Task: estimate the DFT (r2SCAN) result for Ru3Zn2Si (Cmmm) (on the lattice of Ru3Al2Si).
Answer: lowest optical phonon at the zone centre (negative if imaginary) 67.73 cm⁻¹